LaSm5IrSe2 (Amm2)
functional: PBEsol
energy of formation: -1.0 eV per atom

ZrWGe (P4/nmm)
functional: RPA@r²SCAN
energy of formation: -0.5 eV per atom

Mg4Hf4Cu3AgAu4 (P-43m)
functional: rMS-RPBEl
remark: doubtful: it includes the strain energy of another functional's geometry
energy of formation: -0.4 eV per atom

Co4PtRh3 (R3m)
functional: MACE-MPA-0 (machine-learned potential)
energy of formation: 0.1 eV per atom

SrPbSSe (R3m)
functional: HSE06
energy of formation: -1.4 eV per atom

MoRhCu4 (F-43m)
functional: SevenNet-l3i5 (machine-learned potential)
energy of formation: 0.1 eV per atom

SrTiV2O8 (P-3m1)
functional: r2SCAN
energy of formation: -3.0 eV per atom

HfTa2CrC3 (R3m)
functional: PBEsol
energy of formation: -0.5 eV per atom

β-Fe2O3
functional: OFR2
energy of formation: -1.2 eV per atom
measured: Fe2O3 (α, R-3c): formation enthalpy = -824.2 kJ/mol, or -1.708 eV/atom (298 K)

BeAg2SnTe4 (Ama2)
functional: PBEsol
energy of formation: -0.1 eV per atom

Ca4Mn4P4CN3 (I4mm)
functional: r2SCAN
remark: doubtful: it includes the strain energy of another functional's geometry
energy of formation: -0.8 eV per atom

CoLa2MnO6 (R-3)
functional: WC
energy of formation: -2.7 eV per atom

Cr2TiVN4 (Cm)
functional: r2SCAN
remark: doubtful
energy of formation: -1.2 eV per atom

CeNi (Cmcm)
functional: HSE06
energy of formation: -0.3 eV per atom
measured: formation enthalpy = -60.6 kJ/mol (CrB type)

CaIn2I4 (C2/m)
functional: PET-MAD-S 1.6 (machine-learned potential)
energy of formation: -1.2 eV per atom

SrCa5Te6 (C2/m)
functional: MS1
remark: doubtful: it includes the strain energy of another functional's geometry
energy of formation: -1.8 eV per atom